formula	symmetry	case	theory	result
ScRhAu2	P4/mmm	neutral Rh vacancy, 32-atom cell, from the pure elements	PBEsol	energy of formation 1.92 eV
BeSb2Sn	-	(110) film, ca. 11 Å thick, in the ordered crystal's own setting, outermost Sb sites occupied by P	optB86b-vdW	electron affinity 4.85 eV